{"formula": "reaction Ni(dmap)2(g) + 9/2 AlH3(N(CH3)3)(g) → NiAl3(s) + 3/2 AlH2(dmap)(g) + 1/2 Hdmap(g) + 9/2 N(CH3)3(g) + 5 H2(g)", "case": "Hdmap: 1-dimethylamino-2-propanol, dmap: 1-dimethylamino-2-propoxide", "xc": "ωB97M-V with measured sublimation enthalpies and rev-vdW-DF2's formation energy of the solid", "remark": "this method missed its lab check", "ΔH_rxn(298 K) [eV]": -3.27}
{"formula": "reaction Ni(iPr-dad)2* → Ni(CH3CH(CH3)NCHCHNC(CH3)CH3)(iPr-dad)* + H* on Al/Ni-terminated NiAl(110) precovered with 1.8 CH3CH(CH2)CH3 per nm²", "case": "1.64 nm² cell, iPr-dad: 1,4-diisopropyl-1,4-diazabutadiene", "xc": "harmonic transition-state theory on r2SCAN+rVV10//rev-vdW-DF2", "remark": "the same calculation in rev-vdW-DF2 missed its lab check on clean surfaces' barriers; any barrier to entering the layer is left out; may be too fast, as any rise to the separated fragments isn't counted", "log10 of the reactive sticking probability at 300 °C, assuming no blocking by the layer": -2.3}